DFT results

- SbBSe (#166): optB88-vdW theoretical band gap 0.00 eV
- C5H13N3O3 (P-1), +2% biaxial strain in the (001) plane: r²SCAN0 theoretical band gap 6.80 eV
- K2MnBr4 (I4/mmm), on the lattice of Rb2MnBr4: DD-RSH-CAM theoretical band gap 5.25 eV
- ordered Ba0.5Ca0.5Al2O4 (#6), -2.25% (100) biaxial strain, out-of-plane dimension fixed: PBEsol theoretical band gap 4.45 eV
- C2H3N (#14), at a pressure of 1.5 GPa: HSE06+D3(BJ) theoretical band gap 7.97 eV
- Ba3SiN3 (R-3): PBEsol theoretical band gap 0.00 eV
- Fe4Ge (#87), all spins aligned parallel: HSE06 theoretical band gap 0.00 eV
- ordered SnS0.5Se1.5 (#8), Cm ordering, 46% unlike pairs: v2-sregTM theoretical band gap 1.73 eV
- ordered Ba0.5Sr0.5TiSn2O6 (#107), -2% isotropic strain within the (001) plane: evGW0@r²SCAN theoretical band gap 2.81 eV
- InNbO4 (P2/c): PBEsol theoretical band gap 3.22 eV
- C4H20Cl6Ir2O6 (#2), under uniaxial strain of +3% in the [100] direction: r²SCAN+rVV10+SOC theoretical band gap 2.37 eV
- SnAl2GeO7 (#8): PBEsol theoretical band gap 2.54 eV
- SnBrI (#62), +0.5% isotropic strain within the (001) plane: HSE06 theoretical band gap 3.03 eV
- antiperovskite Ba3SnO (Pm-3m), +1.5% biaxial strain in the (001) plane: r²SCANh+SOC theoretical band gap 0.43 eV
- ordered Ti0.25Zr0.75S0.25Se1.75 (#156): optB88-vdW (remark: doubtful: the gap is so narrow that the bands may be crossed or inverted) theoretical band gap 0.07 eV
- TiPd2 (I4/mmm), +3% uniaxial strain along [100]: TASK theoretical band gap 0.00 eV